| compound | space group | system | method | remark | result |
|---|---|---|---|---|---|
| wurtzite-type Al₀.₇₅Sc₀.₂₅N with magnesium substituted on 8.33% and zirconium on 8.33% of the cation sites | - | zero stress, one Al₂₈Sc₁₂Zr₄Mg₄N₄₈ SQS supercell, best unconstrained minimum-energy path found for switching 48 f.u. | r2SCAN+rVV10 | - | volume per cation site at the transition state 22.57 Å3; c/a ratio at the transition state 1.280; computed band gap (at the transition state) 1.81 eV |
| uncovered (111) face of copper | - | C atom (in C2H5; bonded to 3 H and C; one of 2 alike) of the adsorbed product of the step ZnEt* → Zn* + Et* (earlier: ZnEt2 dissociates at its bond to Et), surface coverage 1.14 nm⁻² | r2SCAN on r2SCAN+rVV10 geometries | the product may have lower forms | ground-state Bader charge of C -0.03 e; net Bader charge of the core-ionized carbon atom, core-hole charge included -1.11 e; adsorbate Bader electron gain in the core-hole state (overstates charge transfer) 0.59; initial-state ΔBE(C 1s) range across like atoms (max − min) 0.05 eV |
| an O vacancy with added F near the interface of amorphous HfO2 on amorphous SiO2 | - | 1.5 Å into the amorphous SiO2 from interface 1 | HSE06 | one site in one model | spin-only total magnetic moment of the supercell, charge state -1 0.00 μ_B; minimum bond length at the F atom (F–Si bond), charge state -1 1.610 Å; intrinsic atomic orbital charge, F atom, q = -1 -0.50 e |
| β-Si₃N₄(0001) with 6.0 NH₂/nm² and 6.0 NH/nm² | - | band of the wag of NH2 bonded to Hf and Si (the lower in wavenumber of 2 such; one mode per cell) at the reacting site after the step N-H* + N-HfCl3* → (N)2HfCl2* + HCl (earlier: HfCl4 binds at N-H and loses Cl as HCl), lateral cell size 1.5 nm² | PBEsol | such values missed their lab check in r2SCAN+rVV10; another conformer than in r2SCAN+rVV10; the product may have lower forms; less sure, as it couples to atoms that were held | wave number (harmonic) 742 cm-1 |
| the aqueous cleavage of the Al-O bond of Al(OH)2(H2O)-OSi(OH)3 (a cluster model of a silicate of Al) by HF2⁻ | - | 3 further explicit waters, etchant at 1 mol/L, a path on which the metal first binds the new group | ωB97M-V/C-PCM//B3LYP-D4 | this method missed its lab check; includes the metal's uptake of water; the metal may hold too few waters; forms with a further bridge, which can be much lower, were left out | reactant-complex free energy at 25 °C, referenced to the free reactants -21.7 kJ mol⁻¹ |
| the reaction CH3CH2CH2* → CH3CHCH2* + H* on Al/Ru-terminated RuAl(110) | - | - | RPBE//rev-vdW-DF2 | - | activation energy from the adsorbed reactant 0.11 eV |
| wurtzite-type ZnO with sodium substituted on 16.7% and yttrium on 16.7% of the cation sites | - | fully relaxed, single Zn₃₂Na₈Y₈O₄₈ SQS, single domain | r2SCAN+rVV10 | not checked against measurements | stiffness tensor element c11 127 GPa; stiffness tensor element c12 86 GPa; stiffness tensor element c13 73 GPa; stiffness tensor element c33 133 GPa; stiffness tensor element c44 32 GPa |
| AlN | - | Os-on-Al substitution, charge +2, spin 1/2, about Cs symmetry, nucleus: Al with 4 N at 1.87 to 1.95 Å, 3.25 Å from the atom with the most spin, mean of 2 alike | HSE06 | - | ²⁷Al CQ 5.53 MHz; asymmetry parameter η 0.31; net spin within the atom's Voronoi cell 0.006 electrons; s-projected spin magnetization within the atom's PAW sphere 0.001 electrons; PAW-sphere p spin population of the atom 0.004 electrons; d-projected spin magnetization within the atom's PAW sphere 0.001 electrons |
| amorphous In-Ga oxide (In:Ga = 2:1) | - | In atom (with a share of the trapped electrons; neighbours O at 2.11, 2.16, 2.31 and 2.48 Å; nearest metal Ga at 2.65 Å; 1.61 Å from the defect) at an O vacancy holding one H (charge -1; as H on metal; the missing O was bonded to 2 In and 1 Ga; nearest metals In at 1.6 Å, Ga at 1.8 Å, In at 2.2 Å, In at 3.5 Å and In at 3.5 Å) | r2SCAN | such values missed their lab check, which had only other elements; a learned potential made the glass; it may ionize in a larger cell; metals trap two of the electrons, and in HSE06 such forms are almost never as stable as charge +1 | ¹¹⁵In nuclear quadrupole coupling constant (C_Q) 412 MHz; electric field gradient asymmetry parameter 0.67 |
| regular Si atom (as a self-trapping site) near the interface of SiO2 on Si3N4 | - | d = 2.4 Å from interface 1 into a-Si₃N₄, local coordination 4 × N | HSE06 | one site in one model; the glass itself may hold the carrier; this method missed its lab check; includes rebonding | E − EV of amorphous Si₃N₄ for the vertical -2 → -1 transition 2.77 eV; relaxation energy after the vertical transition from charge -2 to -1 1.42 eV; mass-weighted atomic displacement on charge capture or emission, ΔQ (-1/-2) 3.5 amu^½ Å |
| isolated slab with 8 metal-atom layers built from bulk ferroelectric Pca21 ZrO₂ in the (110) orientation | - | polar along c, each face carrying 3 × 2 F in place of 3 O per 37 Å² | r2SCAN+rVV10 | not checked against measurements; it may have no barrier to the lower form; only metastable | tensile surface stress along the 5.08 Å in-plane lattice vector (compression negative) -0.70 N/m; surface stress component perpendicular to the 5.08 Å axis (positive in tension) -1.68 N/m; shear surface stress abs(f12) (axis 1 along the 5.08 Å lattice vector) 0.01 N/m |
| hydroxylated α-Al₂O₃(0001), with 15.3 bridging OH per nm² | - | reaction O-H* + O-Ga(OH)2* → (O)2Ga(OH)* + H2O (condensation; following O-H* + GaMe3 → O-GaMe2* + CH4 and then O-GaMe2* + H2O → O-GaMe(OH)* + CH4 and then O-GaMe(OH)* + H2O → O-Ga(OH)2* + CH4; the grafted Ga is bonded to one O and one OH of the surface), periodic cell with a 1.37 nm² cross section | r2SCAN+rVV10 | - | ZPE correction to the activation barrier -0.08 eV; zero-point correction to the reaction energy to the separated products -0.10 eV |
| interfacial Cu in the Mo(110)/N-TaN(0001) coincidence interface (N-terminated TaN, WC structure type) | - | one solute atom per 1.05 nm², with TaN strained 1.4% and -0.7% to fit a 15:14 surface-cell match at 0.4° rotation | r2SCAN | not checked against measurements; an idealized interface, with no sites tried inside the TaN | E_seg at the most favorable segregation site, relative to a substitutional site in bulk Mo (negative if bound) -0.44 eV |
| In-Ga-O in the amorphous phase (In:Ga at. ratio 3:1) | - | In atom (bonded to 5 O at 2.06 to 2.23 Å), non-defective cell, melt-quench realization 6 | r2SCAN with semicore states | such values missed their lab check, which had only other elements; a learned potential made the glass | ¹¹⁵In nuclear quadrupole coupling constant (C_Q) -273 MHz |
| TaN | P6̄2m | interstitial vanadium diffusion | r2SCAN | not checked against measurements | migration barrier within the (001) plane 1.34 eV; Em (3D) 1.49 eV |
| NiSi₂ | Fm3̄m | randomly placed Pt atoms on Ni sites, mean over directions with stationary atoms, defect-to-lattice-site ratio 2.9:100, or 9% of the nickel positions | PBEsol + Kubo-Greenwood | the extrapolation to zero broadening is over 20% unsure | residual resistivity ρ0 12.7 μΩ·cm; residual electrical resistivity normalized by defect concentration 4.4 μΩ cm per % of sites |